Simulation summary

The (0001) surface of SrPdSi (P63/mmc) was studied in r²SCAN, where its surface energy equals 1.0 J/m2. Within r²SCAN, the (111) surface of Ru16Si15Sb (Fm-3m) is found to have a surface energy of 1.6 J/m2. Within r²SCAN, Ir7MoN16(001) (P1) is found to have a surface energy of 1.9 J/m2. The (01-12) surface of BaAg2MnV2O8 (P-3) was studied in r²SCAN+U, where its surface energy equals 0.6 J/m2. Within r²SCAN, the (010) surface of FeCoB (Fmmm) is found to have a surface energy of 2.8 J/m2. Within r²SCAN+rVV10, 1T-moly disulfide(10-10) (remark: perhaps lowered by a distortion) is found to have a surface energy of 0.3 J/m2. Within r²SCAN+rVV10, Ga7SbSe20(100) (Cm) is found to have a surface energy of 0.2 J/m2. Within r²SCAN, Mg2OsCu3(10-17) (R-3m) is found to have a surface energy of 1.7 J/m2. Within r²SCAN+rVV10, SrRh3Zn2(10-10) (P6/mmm) is found to have a surface energy of 1.7 J/m2. Hf12TiN7(3-2-12) (R-3) was studied in r²SCAN, where its surface energy equals 2.2 J/m2. Within r²SCAN, the (111) surface of GdRu2B2 (Fddd) is found to have a surface energy of 1.9 J/m2. Ag16Cd8ZrSi7S32(100) (Cm) was studied in r²SCAN, where its surface energy equals 0.2 J/m2. Within r²SCAN, PrNiGe2(111) (Cmcm) (spin-restricted) is found to have a surface energy of 1.2 J/m2. Zr2TiO6(113) (P2_1/c) was studied in r²SCAN, where its surface energy equals 1.1 J/m2. Within r²SCAN, Cu3TeS3Cl(01-15) (R3m) (remark: may be polar) is found to have a surface energy of 0.2 J/m2. The (102) surface of CeNi2As2 (P4/nmm) was studied in r²SCAN, where its surface energy equals 1.1 J/m2. Heusler Fe2TiAl(100) was studied in r²SCAN, where its surface energy equals 2.0 J/m2. The (-111) surface of Lu17Al6RuO36 (P1) was studied in r²SCAN (remark: may be polar), where its surface energy equals 1.6 J/m2. Within r²SCAN+rVV10, the (0001) surface of ScTaC (P-3m1) is found to have a surface energy of 1.3 J/m2. Na2Mg3Br8(0001) (R-3m) was studied in r²SCAN, where its surface energy equals 0.2 J/m2. CsMnAs(001) (P4/nmm) was studied in r²SCAN+rVV10, where its surface energy equals 0.1 J/m2. WReB(110) (Fmmm) was studied in r²SCAN, where its surface energy equals 3.4 J/m2. Ba2BiInSe5(021) (Cmc2_1) was studied in r²SCAN+rVV10 (remark: perhaps lowered by a distortion), where its surface energy equals 0.6 J/m2. Within r²SCAN, PmAg4Cd(311) (F-43m) is found to have a surface energy of 1.1 J/m2. Within r²SCAN, TiCo4Ge3(101) (P4/mmm) is found to have a surface energy of 1.7 J/m2. Within r²SCAN+rVV10, rubidium cadmium tribromide(101) (Pnma) is found to have a surface energy of 0.3 J/m2. The (20-21) surface of NiCu15 (P-6m2) (no spin) was studied in r²SCAN, where its surface energy equals 1.7 J/m2. Within r²SCAN+rVV10, SbTeSe3(10-1) (P2_1/m) (remark: perhaps lowered by a distortion) is found to have a surface energy of 0.2 J/m2. UFeZn2(20-1) (P2_1/m) was studied in r²SCAN, where its surface energy equals 1.6 J/m2. Within r²SCAN, the (110) surface of MgGaGeN3 (Cc) (remark: may be polar) is found to have a surface energy of 2.0 J/m2. β-dibarium titanate(100) was studied in r²SCAN, where its surface energy equals 0.7 J/m2. Ca2Ni3Si2(101) (Pmma) (spin-restricted) was studied in r²SCAN, where its surface energy equals 1.4 J/m2.